Co2Ni (Cmcm), (110) surface, ending in half a plane of Co over CoNi
functional: DFT (r2SCAN)
moment within spheres of topmost atoms (Co): 2.08 μB
moment within spheres of topmost atoms (Ni): 0.84 μB

cubic perovskite EuPdH3 (100), terminated by half a plane of PdH2, with EuH beneath
functional: DFT (r2SCAN)
moment within spheres of topmost atoms (Eu): 6.67 μB

CoIr4 (110) (I4/m, #87), terminated by half a plane of Co, with Ir beneath
functional: DFT (r2SCAN)
moment within spheres of topmost atoms (Co): 2.20 μB

C16H14FeN6S4 (011) (P-1, #2), S-terminated, with C, H, HS, H, N, C, C2H, H, N and C4H beneath
functional: r²SCAN+rVV10
moment within spheres of topmost atoms (Fe): 3.38 μB

BaDy2NiO5 (100) (Immm, #71), BaDy2NiO5-terminated, with BaDy2NiO5 beneath
functional: r²SCAN+U
remark: 4f moments left out
moment within spheres of topmost atoms (Ni): 1.61 μB

Ce2Pt2In (P4/mbm), (201) surface, ending in Pt over Ce
functional: DFT (r2SCAN)
moment within spheres of topmost atoms (Ce): 0.99 μB

La2NiO4 (103) (I4/mmm, #139), terminated by half a plane of O, with O and La beneath
functional: r²SCAN+U
moment within spheres of topmost atoms (Ni): 1.54 μB

Mn(OH)Cl (001) (Pnma, #62), H-terminated, with Cl beneath
functional: r²SCAN+U+rVV10
moment within spheres of topmost atoms (Mn): 4.23 μB

LiLa4NiO8 (010) (Cmmm, #65), terminated by 2 O, with 2 La beneath
functional: r²SCAN+U
moment within spheres of topmost atoms (Ni): 0.86 μB

Fe3Ga2 (01-15) (R-3m, #166), Fe3Ga2-terminated, with Fe3Ga2 beneath
functional: DFT (r2SCAN)
moment within spheres of topmost atoms (Fe): 2.75 μB

diiron silicide (Fe2Si) (P-3m1, #164), (10-10) slab, FeSi-terminated, with 2 Fe beneath
functional: DFT (r2SCAN)
moment within spheres of topmost atoms (Fe): 2.86 μB

strontium ferromolybdate (Sr2FeMoO6) (Fm-3m, #225), (111) slab, terminated by half a plane of Fe, with SrO3 beneath
functional: DFT (r2SCAN)
moment within spheres of topmost atoms (Fe): 2.98 μB